Simulation summary

Calculations on the (100) surface of Na2PdSe2 (space group Cmc21) (3.7 Å film) with LDA (remark: doubtful: it includes the strain energy of another functional's geometry) yield a surface energy of 0.70 J/m².
With r²SCAN, we obtain for the (100) surface plane of BeHg3S4 (beryllium mercury sulfide) (space group I-42m) (film 8.4 angstroms in thickness) a surface energy of 0.56 J/m².
With HSE06, we obtain for the (100) surface plane of Gd2S3-type Sc2O3 (film 8.4 angstroms in thickness) a surface energy of 0.66 J/m².
With GGA-PBEsol, we obtain for the (100) surface plane of BaIr2Sn2 intermetallic (space group P4/nmm) (film 6.8 angstroms in thickness) a surface energy of 0.96 J/m².
With r²SCAN, we obtain for the (100) surface plane of ZrTi2In5 intermetallic (space group I4/mmm) (film 10.6 angstroms in thickness) a surface energy of 1.26 J/m².
With r²SCAN, we obtain for the (100) surface plane of Rb2MnHgCl6 (rubidium manganese mercury chloride) (space group Fm-3m) (film 7.2 angstroms in thickness) (remark: not the ground state; doubtful: the run may have ended in a false, metastable or unconverged electronic or spin state) a surface energy of 0.36 J/m².
With PET-OMat-S (machine-learned potential), we obtain for the (0001) surface plane of Mo2Ru5 intermetallic (space group R-3m) (film 15.5 angstroms in thickness) a surface energy of 1.77 J/m².
With GGA-PBEsol, we obtain for the (101) surface plane of Ag2Cu3 intermetallic (space group I4/mmm) (film 8.2 angstroms in thickness) a surface energy of 1.53 J/m².
Calculations on the (001) surface plane of ullmannite-type IrBiSe (film 12.6 angstroms in thickness) with r²SCAN yield a surface energy of 0.98 J/m².
With PET-OMat-S+D3(BJ) (machine-learned potential), we obtain for the (11-20) surface plane of NaLi2LaP2 (sodium lithium lanthanum phosphide) (space group P-3m1) (film 8.6 angstroms in thickness) a surface energy of 1.15 J/m².
With WC, we obtain for the (100) surface plane of YScIn2N4 (yttrium scandium indium nitride) (space group I-4m2) (film 11.8 angstroms in thickness) (remark: doubtful: it includes the strain energy of another functional's geometry) a surface energy of 1.03 J/m².
Calculations on the (001) surface of PtSn4 (space group P4/nbm) (11.2 Å film) with PET-OMAD-S (machine-learned potential) yield a surface energy of 0.44 J/m².